AgAlNi$_2$O$_4$ (I$\bar{4}$2m), in the unit cell of AgZn$_2$AlO$_4$ | HSE | net moment 0.5 μB/atom
AgAu$_4$Mg$_2$ (I4/mmm) | GGA-PBEsol | volume 18 Å³/atom